First-principles data

Crystal; Symmetry; Theory; Remark; Enthalpy of mixing ΔH_mix from the Pm end members ScGaAl2O6 and InGaAl2O6 [meV per atom]
ScInGa2Al4O12; Pm, monoclinic; revPBE; doubtful: it includes the strain energy of another functional's geometry; 1.773